DFT results

crystal	symmetry	system	functional	result
Ti2Ni4InGa	P4/mmm	-	r²SCAN	density of electronic states g(E) within roughly 0.2 eV on either side of the Fermi level 0.965 states/eV per atom
CoPt5Si3	I-4m2	-	DFT-LDA	density of electronic states g(E) within roughly 0.2 eV on either side of the Fermi level 0.238 states/eV per atom
Sc2GeS	P3m1	-	GGA-PBEsol	density of electronic states g(E) within roughly 0.2 eV on either side of the Fermi level 0.653 states/eV per atom
USbS	P4/nmm	-	LDA (VWN)	density of electronic states g(E) within roughly 0.2 eV on either side of the Fermi level 1.963 states/eV per atom; degree of spin polarisation around EF 81.12 %; largest local spin magnetic moment μ_spin 2.162 μ_B
V4Cr	R-3m	-1% strain applied along the [0001] axis	BEEF-vdW	density of electronic states g(E) within roughly 0.2 eV on either side of the Fermi level 1.495 states/eV per atom; E_strained − E_unstrained 0.599 meV per atom; σ_uniaxial (tensile > 0) -1.123 GPa
TaCoCu4	F-43m	-	r²SCAN	density of electronic states g(E) within roughly 0.2 eV on either side of the Fermi level 0.367 states/eV per atom; arithmetic mean of the Voigt and Reuss shear moduli 77.90 GPa; Hill-averaged Young's modulus 207.5 GPa; elastic tensor component C11 331.8 GPa; elastic tensor component C12 142.9 GPa; elastic tensor component C44 68.48 GPa
GaCoF6	R-3	at 2.5 GPa	GGA-PBEsol	density of electronic states g(E) within roughly 0.2 eV on either side of the Fermi level 0.740 states/eV per atom; degree of spin polarisation around EF -100 %; largest local spin magnetic moment μ_spin 3.112 μ_B
FePtPd3Ir3	Pmm2	-	r²SCAN	density of electronic states g(E) within roughly 0.2 eV on either side of the Fermi level 0.984 states/eV per atom; degree of spin polarisation around EF 0.21 %; largest local spin magnetic moment μ_spin 3.371 μ_B